Simulation summary

compound  system  method  remark  ΔSBH for electrons (positive = increase in effective work function) [eV]
oxygen vacancy in Ru(0001)/amorphous HfO2/Ru(0001) capacitor stack  interface 1, 2.2 Å from the electrode's outermost plane, site bonded to 3 Hf and 1 Ru, 10.5×10¹³ /cm²  DFT-PBEsol  one site in one model; includes a wider rearrangement of the stack; only its sign was checked against measurements  -0.18
O on N's site in a stack of amorphous HfO2 between TaN(001) electrodes  in the electrode's outer plane at interface 1, at a site bonded to 1 Hf + 5 Ta, 8.0×10¹³ per cm²  hybrid DFT (HSE06)  one site in one model; only its sign was checked against measurements  -0.08
N vacancy in a stack of orthorhombic Hf0.5Zr0.5O2 between TiN(111) electrodes  1.2 angstrom beneath interface no. 1 within the electrode, bonding partners 6 Ti, 6.3×10¹³ per square centimetre  LAK  one site in one model; the oxide holds a little charge at the Fermi level; only its sign was checked against measurements  0.00
extra O atom at an interstitial site in an Pt(111)/a-HfO2/Pt(111) sandwich  1.7 Å from the outermost atomic plane of the electrode at interface 1, 9.9×10¹³ cm⁻²  DFT (r2SCAN)  one site in one model; the defect moves or rebonds away from this site; includes a wider rearrangement of the stack; only its sign was checked against measurements  -0.07
La_Hf in an amorphous-HfO2 stack between W(110) electrodes carrying 6.2×10¹⁴ additional O per cm²  2.7 Å off the electrode's outermost plane at interface 1, site: 7 O, 8.8×10¹³ per cm²  LAK  one site in one model; includes a wider rearrangement of the stack; another form of the defect shifts it differently; only its sign was checked against measurements  0.51
F on O's site in a stack of amorphous Al2O3 between W(110) electrodes  1.9 Å from the electrode's outer plane at interface 1, at a site bonded to 1 Al + 3 W, 8.8×10¹³ per cm²  DFT (r2SCAN)  one site in one model; only its sign was checked against measurements  -0.13
interstitial O in a TaN(001)/a-Al2O3/TaN(001) stack  N = 8.0×10¹³ cm⁻², inside the electrode at 2.9 Å from interface 1  DFT-PBEsol  one site in one model; the defect moves or rebonds away from this site; includes a wider rearrangement of the stack; another form of the defect shifts it differently; only its sign was checked against measurements  0.28
V_O in a TiN(001)-electrode stack of amorphous Ta2O5  3.9 angstrom from the electrode's outer atomic plane at interface no. 1, inside non-crystalline Ta2O5, bonding partners 2 Ta, 8.6×10¹³ per square centimetre  LAK  one site in one model; the oxide holds a little charge at the Fermi level; only its sign was checked against measurements  0.01
C interstitial in a Ti3AlC(001)/monoclinic HfO2(001)/Ti3AlC(001) stack  in the outermost electrode plane at interface 1, 7.5×10¹³ cm⁻²  DFT-PBEsol  one site in one model; the oxide holds a little charge at the Fermi level; only its sign was checked against measurements  0.02
C on O's site in a stack of monoclinic HfO2(010) between TiN(001) electrodes with 3.7 more O per nm²  2.2 Å from the electrode's outer plane at interface 1, at a site bonded to 2 Hf + 1 Ti, 9.4×10¹³ per cm²  LAK  one site in one model; only its sign was checked against measurements  0.25
interstitial Cl in a stack of amorphous SiO2 between Mo(110) electrodes with 1.8 more O per nm²  1.9 Å from the electrode's outer plane at interface 1, 8.9×10¹³ per cm²  DFT-PBEsol  one site in one model; only its sign was checked against measurements  0.01
Si on Zr's site in a stack of orthorhombic Hf0.5Zr0.5O2 between W(001) electrodes with 6.0 more O per nm²  3.5 Å from the electrode's outer plane at interface 1, in the orthorhombic Hf0.5Zr0.5O2, at a site bonded to 7 O, 7.5×10¹³ per cm²  hybrid DFT (HSE06)  one site in one model; the defect moves or rebonds away from this site; includes a wider rearrangement of the stack; another form of the defect shifts it differently; only its sign was checked against measurements  -0.34